Simulation summary

Within HSE12s, MoGeO4 in I41md is found to have a net magnetization of 0.33 Bohr magnetons per atom.
Ba2SrV3O9 in P-3m1 was studied in rVV10 (remark: doubtful: the k-mesh, or the interpolation on it, may be too coarse), where its net magnetization equals 0.05 Bohr magnetons per atom.